Calculated properties

[HSE06-D3(BJ)//r2SCAN+rVV10] uncovered monoclinic ZrO₂ (-111), reaction Zr* + Htfac(g) → Zr(tfac)* + H* (on O) (tfac = trifluoroacetylacetonate) at a top Zr atom (originally bonded to 6 O), A = 1.33 nm² per surface cell (remark: not checked against measurements): ligand-uptake reaction energy = -2.75 eV
[r2SCAN+rVV10] fluorine-terminated m-HfO₂(-111) with a F surface density of 18.3 nm⁻², reaction Hf(CH3COO)2* + F* + CH3COOH(g) → Hf(CH3COO)3* + HF(g) at a top Hf atom (originally bonded to already come out onto the surface, 6.3 Å from its site, and has 6 F), rebuilt surface, 1.31 nm² simulation cell (remark: not checked against measurements; crowded by its periodic images; includes a rearrangement of the surface; the surface has many rebuilt forms, and lower ones may exist; the surface is metastable, as it has a lower form): ligand-uptake reaction energy = -0.57 eV
[HSE06-D3(BJ)//r2SCAN+rVV10] amorphous Al₂O₃ film surface carrying 7.2 fluorine atoms per nm², reaction Al(Me2amd)* + F* + H(Me2amd)(g) → Al(Me2amd)2* + HF(g) (Me2amd = N,N'-dimethylacetamidinate) at a top Al atom (originally bonded to 2 O and 2 F), A = 1.11 nm² per surface cell (remark: not checked against measurements; crowded by its periodic images; one patch of a glass that a learned potential made; the surface is metastable, as it has a lower form): ligand-uptake reaction energy = 0.48 eV
[rev-vdW-DF2//r2SCAN+rVV10] GaF3(01-12) with one added GaF3 unit, reaction Ga(hfac)2* + F* + Hhfac(g) → Ga(hfac)3* + HF(g) at the added Ga atom (originally bonded to 6 F), 2.01 nm² cell (remark: not checked against measurements; a state may be metastable): ligand-uptake reaction energy = 0.42 eV